First-principles data

Within r²SCAN, Sr3Ca3Al4Te2O18 (P321) is found to have a ρ of 5.16 g/cc, an energy above the convex hull of competing phases of 72 meV per atom and a cohesive energy of 5.50 eV per atom.
Within r²SCAN, intermetallic SrCaNd<sub>2</sub>Co<sub>4</sub> (Pmm2, no. 25) is found to have a ρ of 5.61 g/cc, an energy above the convex hull of competing phases of 147 meV per atom and a N(E<sub>F</sub>) of 0.60 per eV per atom.
Ga<sub>2</sub>TiS<sub>5</sub> (gallium titanium sulfide) (Cmcm, no. 63) was studied in r2SCAN+rVV10, where its ρ equals 3.32 g/cc, its energy above the convex hull of competing phases equals 54 meV per atom and its cohesive energy equals 4.32 eV per atom.
Y<sub>2</sub>CrMnC<sub>4</sub> (yttrium chromium manganese carbide) (Pmn2<sub>1</sub>, no. 31) was studied in r²SCAN, where its ρ equals 5.77 g/cc, its energy above the convex hull of competing phases equals 190 meV per atom, its cohesive energy equals 5.83 eV per atom and its N(E<sub>F</sub>) equals 0.34 per eV per atom.
Within r²SCAN, CaIr<sub>2</sub>O<sub>5</sub> (calcium iridium oxide) (P4/mmm, no. 123) is found to have a ρ of 8.64 g/cc, an energy above the convex hull of competing phases of 313 meV per atom, a cohesive energy of 5.05 eV per atom and a N(E<sub>F</sub>) of 0.27 per eV per atom.
Within r²SCAN, Rh<sub>7</sub>V<sub>3</sub>O<sub>20</sub> (rhodium vanadium oxide) (Cmmm, no. 65) is found to have a ρ of 6.49 g/cc, a cohesive energy of 5.11 eV per atom and a N(E<sub>F</sub>) of 0.31 per eV per atom.
When ZnCl2 (phase not stated) is measured, the cohesive energy is 789.14 kJ/mol (atomisation enthalpy at 298 K). When ZnCl2 (α, I-42d) is measured, the density is 2.91 g/cm³. Within r2SCAN+rVV10, ZnCl<sub>2</sub> (zinc chloride) (R-3m, no. 166) is found to have a ρ of 3.60 g/cc and a cohesive energy of 2.84 eV per atom.
Within r2SCAN+U, SrMn3O4 (P-43m) is found to have a ρ of 4.40 g/cc and an energy above the convex hull of competing phases of 111 meV per atom.
PdB<sub>3</sub> (palladium boride) (C2/m, no. 12) was studied in r²SCAN, where its ρ equals 6.54 g/cc, its energy above the convex hull of competing phases equals 292 meV per atom, its cohesive energy equals 5.48 eV per atom and its N(E<sub>F</sub>) equals 0.13 per eV per atom.
Within r²SCAN, TiSi<sub>2</sub>N<sub>4</sub> (P6<sub>3</sub>/mmc, no. 194) is found to have a ρ of 3.63 g/cc, an energy above the convex hull of competing phases of 175 meV per atom and a cohesive energy of 5.99 eV per atom.
CeV<sub>3</sub>O<sub>9</sub> (cerium vanadium oxide) (P2<sub>1</sub>/m, no. 11) was studied in r²SCAN, where its ρ equals 5.01 g/cc, its energy above the convex hull of competing phases equals 66 meV per atom and its cohesive energy equals 6.12 eV per atom.
Within r²SCAN, ScZr<sub>3</sub>N<sub>5</sub> (scandium zirconium nitride) (C2/m, no. 12) (spin polarization neglected) is found to have a ρ of 5.94 g/cc and a cohesive energy of 6.87 eV per atom.